DFT results

SiBrCl₂* dissociation to SiBrCl* + Cl* over Si-terminated HfSi(210) (lattice constants b < c < a) by RPBE//rev-vdW-DF2 (remark: not checked against measurements) → reaction energy E_rxn, non-interacting separate adsorbates -0.29 eV
HfF₄ (100) surface, ligand transfer F* + AlCl(CH3)2 → CH3* + AlFCl(CH3), which hands CH3 to a top Hf atom (originally bonded to 6 F; already with 2 CH3 in place of as many F), periodic surface cell, 1.52 nm² in area by r2SCAN+rVV10 (remark: not checked against measurements; other bonds change too; the product has a lower form) → reaction energy at infinite separation of both reactants and products 1.65 eV, desorption energy of the product molecule 2.35 eV
I atom transfer from adsorbed Al(CH₂CHCH₂)I₂ to the Al-terminated NiAl(100) surface, leaving Al(CH₂CHCH₂)I* by rev-vdW-DF2 (remark: this method puts whole depositions too far uphill) → reaction energy E_rxn, non-interacting separate adsorbates -0.16 eV
a-SrTiO₃, reaction Sr-O + NH3 → Sr-NH2 + H-O of one molecule with one Sr-O bond, on average for 3 bonds taken as representative by rev-vdW-DF2 on r2SCAN+rVV10 geometries (remark: the same calculation in r2SCAN+rVV10 missed its lab check on reaction energies; a learned potential made the glass; the search is unsure in glasses with a metal; at some sites the attacked bond doesn't fully break) → ΔE_r with respect to the isolated gas molecule and the empty glass host (exothermic if < 0) 1.37 eV
dissociation of adsorbed SiHCl₃ into adsorbed SiHCl₂ and Cl on Co/Si-terminated CoSi(100) at a preadsorbed Si coverage of 13.7 nm⁻², slab area 1.17 × 10⁻¹⁴ cm² per cell by r2SCAN+rVV10//rev-vdW-DF2 (remark: not checked against measurements; the slab's lower magnetic state isn't used) → reaction energy E_rxn, non-interacting separate adsorbates -1.07 eV
otherwise H-terminated Ge(110), reaction I* + H* → HI(g) (recombinative desorption) at two bonded surface atoms (Ge-I and Sn-H), slab model with a 1.36 nm² lateral cell by rev-vdW-DF2//r2SCAN+rVV10 (remark: not checked against measurements) → reaction energy including product desorption 1.50 eV, ΔE(ads. products), pre-desorption reaction energy 1.17 eV, desorption energy E_des (gaseous product) 0.32 eV
surface dissociation step SiH₂OCH(CH₃)₂* + * → SiHOCH(CH₃)₂* + H* on Si/Ti-terminated Ti₅Si₃(0001) by r2SCAN+rVV10//rev-vdW-DF2 (remark: not checked against measurements; run without spin, with rev-vdW-DF2's change with spin added; the program warned about an electronic state) → reaction energy E_rxn, non-interacting separate adsorbates -0.77 eV
formation of ring-opened SiOC(CF₃)(CHC(CF₃)(O))* from cyclo[C(CF₃)CHC(CF₃)OSiO]* on Ir(111) by optB88-vdW//rev-vdW-DF2 (remark: not checked against measurements) → reaction energy E_rxn, non-interacting separate adsorbates 0.34 eV
the reaction AlH3Cl* → AlH2Cl* + H* on Al-terminated D023-ZrAl3(110) by RPBE//rev-vdW-DF2 (remark: this method puts whole depositions too far uphill) → reaction energy E_rxn, non-interacting separate adsorbates -0.39 eV
dissociation of adsorbed SiH₂Cl₂ into SiH₂Cl* and Cl* on Si-terminated NiSi₂(111) bearing 1.7 PF₃ per nm², slab area 1.15 × 10⁻¹⁴ cm² per cell by rev-vdW-DF2 (remark: not checked against measurements; an adsorbed state may be short-lived) → reaction energy E_rxn, non-interacting separate adsorbates -1.03 eV
surface step CpRh(cod)* + O* → CpRh(cyclo[CH₂CH₂CHCHCH₂CHCHCH])* + OH* on the Rh(100) surface, cod: 1,5-cyclooctadiene by r2SCAN+rVV10//rev-vdW-DF2 (remark: this method puts whole depositions too far uphill; an adsorbate's ring lies on the surface, and has nearly left its metal) → reaction energy E_rxn, non-interacting separate adsorbates -2.08 eV
a-MgSiO₃, reaction Mg-O + NH3 → Mg-NH2 + H-O of one molecule with one Mg-O bond, one 1.88 Å Mg–O bond selected for low product energy, attacked Mg with 4 O neighbours, leaving O with 1 Si and 2 Mg neighbours at 118° and 119° to the bond by PBE0-D3(BJ) on r2SCAN+rVV10 geometries (remark: the same calculation in r2SCAN+rVV10 missed its lab check on reaction energies; a learned potential made the glass; other bonds change too; the search is unsure in glasses with a metal; the attacked bond doesn't fully break) → ΔE_r with respect to the isolated gas molecule and the empty glass host (exothermic if < 0) -0.55 eV
the reaction CuCl* → Cu* + Cl* on Al-terminated θ-CuAl2(001) precovered with 6.2 C2H5 per nm², 1.46 nm² cell by optB88-vdW//rev-vdW-DF2 (remark: this method puts whole depositions too far uphill; the surface itself rearranges; the layer rearranges into a lower form than its reference; an adsorbed atom has sunk below the surface; the layer has a lower arrangement that the search missed) → reaction energy E_rxn, non-interacting separate adsorbates -0.78 eV
the reaction HCHO* → HCO* + H* on Mo(110) precovered with 4.5 N(CH3)2 per nm², 1.12 nm² cell by optB88-vdW//rev-vdW-DF2 (remark: not checked against measurements; the layer rearranges into a higher form than its reference, and a lower one may exist) → reaction energy E_rxn, non-interacting separate adsorbates -0.35 eV
cyclo[C(CO)CHCHCHCH](ads) + O(ads) → cyclo[C(CO)CCHCHCH](ads) + OH(ads) on Pt(111) by r2SCAN+rVV10//rev-vdW-DF2 (remark: not checked against measurements) → reaction energy E_rxn, non-interacting separate adsorbates 0.73 eV
hydroxylated m-ZrO₂(1̄11) surface with 4.5 nm⁻² of bridging OH, reaction O-H* + (O)2Zr(NEtMe)2* → (O)3Zr(NEtMe)* + HNEtMe (later ligand exchange; following O-H* + Zr(NEtMe)4 → O-Zr(NEtMe)3* + HNEtMe and then O-H* + O-Zr(NEtMe)3* → (O)2Zr(NEtMe)2* + HNEtMe; the grafted Zr is bonded to four O of the surface), simulation box cross-sectional area: 1.33 nm2 by rev-vdW-DF2//r2SCAN+rVV10 (remark: not checked against measurements; the initial surface has a lower form) → ΔE_rxn,sep at the best site found 0.54 eV
reaction NH₃* + F* → NH₂* + HF* on Si/Ti-terminated C54-TiSi₂(131) (axes a < b < c) by r2SCAN+rVV10//rev-vdW-DF2 (remark: not checked against measurements) → reaction energy E_rxn, non-interacting separate adsorbates 1.57 eV
fluorinated α-Al₂O₃(11̄02) with 8.2 terminal and 8.2 bridging F per nm², etch step *AlF + *O + HF(g) + HF(g) → *AlF-F + *O-H + HF(g), where F is shared with Al (HF splitting its H-F bond over AlF and O, with a second HF as the proton's relay), at a site with one Al that starts bonded to O at 1.83, O at 1.85, O at 1.88, O at 1.94, O at 2.00 and F at 1.93 Å, 1.22 nm² cell by r2SCAN+rVV10 (remark: not checked against measurements; other bonds change too; the product isn't quite the equation's; the surface is metastable, as it has a lower form) → energy of reaction for infinitely separated reactants and products -1.15 eV, relative energy of the adsorbed product state (separated reactants = 0) -2.26 eV, desorption energy E_des of the volatile product 1.11 eV
dissociation of adsorbed SiH₂Cl₂ into SiH₂Cl* and Cl* on Si-terminated NbSi₂(101̄2) bearing 7.8 CH₃O per nm², slab area 1.53 × 10⁻¹⁴ cm² per cell by r2SCAN+rVV10//rev-vdW-DF2 (remark: not checked against measurements; the surface itself rearranges; an adsorbed state may be short-lived; it may split as it lands; the layer rearranges into a higher form than its reference, and a lower one may exist) → reaction energy E_rxn, non-interacting separate adsorbates 0.34 eV
Si(100) 2×1 with both atoms of every dimer bearing one F, etch step Br(g) → Br (on its neighbour Si), with the surface's Si-Si parted (the first reaction of Br• near the Si-Si dimer bond of (*Si)2(*SiF)SiF), periodic surface cell, 1.18 nm² in area by r2SCAN+rVV10 (remark: not checked against measurements; the path was followed in a higher electronic state; without the halogen atom's spin-orbit coupling) → reaction energy with the separated reactants as the zero of energy -1.33 eV
decomposition of C₂H₅* into C₂H₄* and H* over the Mo/Si-terminated (110) facet of MoSi₂ in its tetragonal phase by r2SCAN+rVV10//rev-vdW-DF2 (remark: not checked against measurements) → reaction energy E_rxn, non-interacting separate adsorbates -0.23 eV
amorphous GeSe2, reaction Se-Se + H2 → Se-H + H-Se of one molecule with one Se-Se bond, at one 2.31 Å bond picked for a low transition state and for a low product, with the attacked Se bonded to 1 Se and 1 Ge, and the leaving Se to 1 Se and 1 Ge at an angle of 100° to the bond by r2SCAN+rVV10 (remark: this method missed its lab check on reaction energies; a learned potential made the glass) → ΔE_r with respect to the isolated gas molecule and the empty glass host (exothermic if < 0) -0.31 eV
reaction CH₃OH* → CH₃* + OH* on Ru(0001) precovered with 1.3 PhEt per nm², 1.59 nm² cell, PhEt: ethylbenzene by r2SCAN+rVV10//rev-vdW-DF2 (remark: not checked against measurements) → reaction energy E_rxn, non-interacting separate adsorbates -0.96 eV
clean β-Si₃N₄(0001), reaction WF5* → WF4* + F* (further dissociation; following WF6 → WF5* + F*; the grafted W is bonded to three N of the surface), slab model with a 1.50 nm² lateral cell by r2SCAN+rVV10 (remark: not checked against measurements; the starting surface has a lower form) → energy of reaction -1.96 eV, reaction energy for forming the product at the most favourable site found -2.11 eV